DFT (PBE) predicts that the (010) surface plane of CoNiSi2 [Pmc21] (17.5 Å thick) has an electronic DOS in a window of about ±0.2 eV centered on the Fermi energy of 0.436 states/eV per atom.
DFT (r2SCAN) predicts that the (0001) surface plane of C40 NbSi2 (4.4 Å thick) has an electronic DOS in a window of about ±0.2 eV centered on the Fermi energy of 0.552 states/eV per atom.
DFT (PBEsol) gives the (111) surface of L12 Fe3Pd [Pm-3m] (4.2 Å film) an electronic DOS in a window of about ±0.2 eV centered on the Fermi energy of 1.300 states/eV per atom, a spin polarisation in the vicinity of the Fermi level of -78.38 % and a maximum site-projected spin moment of 2.695 μB.
DFT (PBEsol) gives FeB-type TiSi [Pnma] an electronic DOS in a window of about ±0.2 eV centered on the Fermi energy of 0.315 states/eV per atom.
DFT (PBEsol) gives the (110) surface plane of ordered Ta0.5Nb0.5Tc [Fm-3m] (9.0 Å thick) an electronic DOS in a window of about ±0.2 eV centered on the Fermi energy of 0.809 states/eV per atom.
DFT (PBEsol) gives the (10-10) surface plane of SrAg4Sb2 [R-3m] (4.1 Å thick) (remark: doubtful) an electronic DOS in a window of about ±0.2 eV centered on the Fermi energy of 0.378 states/eV per atom.
DFT (LDA) gives the (11-20) surface plane of hexagonal PdTe (10.5 Å thick) an electronic DOS in a window of about ±0.2 eV centered on the Fermi energy of 0.567 states/eV per atom.
DFT (PBE) predicts that the (001) surface of Hf5CN4 [I4/m] (6.8 Å film) has an electronic DOS in a window of about ±0.2 eV centered on the Fermi energy of 0.295 states/eV per atom.
DFT (PBEsol) gives FeB-type HfSi an electronic DOS in a window of about ±0.2 eV centered on the Fermi energy of 0.232 states/eV per atom.
DFT (PBEsol) predicts that the (010) surface plane of ordered Hf0.5Ti0.5N [Pmmn] (6.6 Å thick) has an electronic DOS in a window of about ±0.2 eV centered on the Fermi energy of 0.337 states/eV per atom.
DFT (PBEsol) predicts that the (010) surface plane of HfTaNbC3 [Imm2] (4.5 Å thick) has an electronic DOS in a window of about ±0.2 eV centered on the Fermi energy of 0.370 states/eV per atom.
DFT (PBEsol) predicts that a (110)-cut slab of Li (ca. 7 Å thick) has an electronic DOS in a window of about ±0.2 eV centered on the Fermi energy of 0.526 states/eV per atom.
vdW-DF predicts that the (100) surface plane of TiPdSi2 [Pmn21] (3.9 Å thick) has an electronic DOS in a window of about ±0.2 eV centered on the Fermi energy of 0.800 states/eV per atom.
DFT (PBE) predicts that RuNiSi4 [R-3m] has an electronic DOS in a window of about ±0.2 eV centered on the Fermi energy of 0.345 states/eV per atom.
rVV10 predicts that the (100) surface plane of ScZr3Si4 [Imm2] (9.5 Å thick) has an electronic DOS in a window of about ±0.2 eV centered on the Fermi energy of 0.722 states/eV per atom.
DFT (PBE) predicts that the (001) surface plane of HfZr2N3 [Immm] (19.4 Å thick) has an electronic DOS in a window of about ±0.2 eV centered on the Fermi energy of 0.417 states/eV per atom.